With LAK on r2SCAN geometries, we obtain for an O atom (bonded to 1 In, 1 Ga and 2 Zn at 1.88 to 2.29 Å) in amorphous InGaZnO4 of low density (4.75 g/cm³) (defect-free, quenched sample 1) (remark: such values missed their lab check; a learned potential made the glass) a ¹⁷O C_Q of -3.16 MHz.